Computed values

[SOGGA] Al2SbBi (space group R-3m, No. 166): volume = 23.9 Å3/atom
[HSE06+D3] CAsF5N2OSe2 (space group P2_1/c, No. 14), in the CAsF5N2OS2 lattice: mean nearest-neighbour distance = 1.623 Å, mean distance d_avg of the 2 nearest atoms from the Se site = 1.783 Å
[GGA-PBEsol] BaMgBiTaO6 (space group F-43m, No. 216) (remark: without LO-TO splitting): highest phonon wavenumber at q = 0 (without LO–TO splitting) = 818 cm^-1
[GGA-PBEsol] Ni5AgIn9 (space group P31m, No. 157), (0001) plane strained biaxially by +2%, remaining dimensions unchanged: average DOS within approximately ±0.4 eV of the Fermi level = 0.330 states/eV per atom, direction-averaged in-plane stress σ_ip (positive for tension) = 4.212 GPa